{"compound": "crystalline MgCl₂", "space_group": "R-3m", "system": "etch reaction MgCl2(s) + 2 PF3(g) → MgCl2(PF3)2(g)", "method": "ωB97M-V//r2SCAN+rVV10", "remark": "only r2SCAN+rVV10 has a lab check's verdict", "overall reaction energy per atom removed [eV]": 2.19}
{"compound": "SnF4(001)", "system": "reaction Sn* + 4 F* + 3 C2H6(g) → Sn vacancy + SnF(C2H5)3(g) + 3 HF(g) at a top Sn atom (originally bonded to 6 F), 1.65 nm² cell", "method": "RPBE//r2SCAN+rVV10", "remark": "r2SCAN+rVV10 missed its lab check on which materials etch", "overall reaction energy per atom removed [eV]": 3.71}
{"compound": "(110) face of rutile GeO₂ without adsorbates", "system": "reaction Ge* + 4 HCOOH(g) → Ge vacancy holding 4 H + Ge(HCOO)4(g) at a top Ge atom (originally bonded to 5 O), 1.43 nm² surface cell", "method": "r2SCAN+rVV10", "remark": "this method missed its lab check on which materials etch; sensitive to the slab's thickness", "overall reaction energy per atom removed [eV]": -1.50}
{"compound": "crystalline MgF₂", "space_group": "P42/mnm", "system": "etch reaction MgF2(s) + 2 H(Me2amd)(g) → Mg(Me2amd)2(g) + 2 HF(g) (Me2amd = N,N'-dimethylacetamidinate)", "method": "RPBE//r2SCAN+rVV10", "remark": "only r2SCAN+rVV10 has a lab check's verdict", "overall reaction energy per atom removed [eV]": 3.48}
{"compound": "α-AlF₃(011̄2) at the hexacoordinated surface site", "system": "reaction Al* + 3 F* + Al(CH3)3(g) → Al vacancy + AlF2(CH3)(g) + AlF(CH3)2(g) at a top Al atom (originally bonded to 6 F), 1.92 nm² surface cell", "method": "rev-vdW-DF2//r2SCAN+rVV10", "remark": "r2SCAN+rVV10 missed its lab check on which materials etch", "overall reaction energy per atom removed [eV]": 4.38}
{"compound": "HfF₄(100) with a single HfF₄ unit added", "system": "reaction Hf* + 4 F* + 2 HCOOH(g) → HfF2(HCOO)2(g) + 2 HF(g) at the added Hf atom (originally bonded to 6 F), 1.52 nm² surface cell", "method": "RPBE//r2SCAN+rVV10", "remark": "r2SCAN+rVV10 missed its lab check on which materials etch", "overall reaction energy per atom removed [eV]": 0.66}
{"compound": "fluorinated (1̄11) surface of monoclinic ZrO₂ with 18.0 F atoms per nm²", "system": "reaction Zr* + 4 F* + 2 CF3COOH(g) → Zr vacancy + ZrF2(CF3COO)2(g) + 2 HF(g) at a top Zr atom (originally bonded to 6 F; already out on the surface, 6.4 Å from its lattice site), 1.33 nm² supercell with the surface rebuilt", "method": "HSE06-D3(BJ)//r2SCAN+rVV10", "remark": "r2SCAN+rVV10 missed its lab check on which materials etch; the surface has many rebuilt forms, and lower ones may exist; the surface is metastable, as it has a lower form", "overall reaction energy per atom removed [eV]": 2.95}
{"compound": "AgCl (100)", "system": "reaction Ag* + Cl* + CO(g) → Ag vacancy + AgCl(CO)(g) at a top Ag atom (originally bonded to 4 Cl), 1.81 nm² surface cell", "method": "rev-vdW-DF2//r2SCAN+rVV10", "remark": "not checked against measurements; the whole slab distorted, so it may not be the real surface", "overall reaction energy per atom removed [eV]": 0.99}
{"compound": "fluorinated rutile SnO₂(110) surface with F coverage of 9.3 nm⁻²", "system": "reaction Sn* + 4 F* + 3 Htfac(g) → Sn vacancy + SnF(tfac)3(g) + 3 HF(g) (tfac = trifluoroacetylacetonate) at a top Sn atom (originally bonded to 5 O and 1 F), 1.29 nm² surface cell", "method": "RPBE//r2SCAN+rVV10", "remark": "r2SCAN+rVV10 missed its lab check on which materials etch; sensitive to the slab's thickness", "overall reaction energy per atom removed [eV]": 3.57}
{"compound": "CdF₂ (111)", "system": "reaction Cd* + 2 F* + 2 HCOOH(g) → Cd vacancy + Cd(HCOO)2(g) + 2 HF(g) at a top Cd atom (originally bonded to 7 F), 1.50 nm² surface cell", "method": "RPBE//r2SCAN+rVV10", "remark": "r2SCAN+rVV10 missed its lab check on which materials etch", "overall reaction energy per atom removed [eV]": 1.92}
{"compound": "bulk InF3", "space_group": "R-3c", "system": "etch reaction InF3(s) + 2 CH3CN(g) → InF3(CH3CN)2(g)", "method": "rev-vdW-DF2//r2SCAN+rVV10", "remark": "only r2SCAN+rVV10 has a lab check's verdict", "overall reaction energy per atom removed [eV]": 1.37}
{"compound": "BaF₂ (111)", "system": "reaction Ba* + 2 F* + H2(g) → Ba vacancy + BaHF(g) + HF(g) at a top Ba atom (originally bonded to 7 F), 1.48 nm² surface cell", "method": "HSE06-D3(BJ)//r2SCAN+rVV10", "remark": "r2SCAN+rVV10 missed its lab check on which materials etch", "overall reaction energy per atom removed [eV]": 8.09}
{"compound": "NiCl₂ (101̄4)", "system": "reaction Ni* + 2 Cl* + Hacnac(g) → Ni vacancy + NiCl(acnac)(g) + HCl(g) (acnac = 4-iminopent-2-en-2-olate) at a top Ni atom (originally bonded to 5 Cl), 1.44 nm² surface cell", "method": "RPBE//r2SCAN+rVV10", "remark": "r2SCAN+rVV10 missed its lab check on which materials etch; another spin state is close in energy", "overall reaction energy per atom removed [eV]": 1.28}
{"compound": "crystalline Ga₂O₃", "space_group": "C2/m", "system": "etch reaction 1/2 Ga2O3(s) + 3 HCl(g) + PEt3(g) → GaCl3(PEt3)(g) + 1.5 H2O(g)", "method": "ωB97M-V//r2SCAN+rVV10", "remark": "only r2SCAN+rVV10 has a lab check's verdict", "overall reaction energy per atom removed [eV]": -1.66}
{"compound": "crystalline GaF₃", "space_group": "R-3c", "system": "etch reaction GaF3(s) + 3 iPrOH(g) → Ga(OiPr)3(g) + 3 HF(g)", "method": "ωB97M-V//r2SCAN+rVV10", "remark": "only r2SCAN+rVV10 has a lab check's verdict", "overall reaction energy per atom removed [eV]": 3.40}
{"compound": "β-phase PbF₂(111)", "system": "reaction Pb* + 2 F* + C2H6(g) → Pb vacancy + PbF(C2H5)(g) + HF(g) at a top Pb atom (originally bonded to 7 F), 1.35 nm² surface cell", "method": "rev-vdW-DF2//r2SCAN+rVV10", "remark": "r2SCAN+rVV10 missed its lab check on which materials etch; may include a rearrangement of the surface; the vacancy's form may be peculiar to r2SCAN+rVV10", "overall reaction energy per atom removed [eV]": 4.93}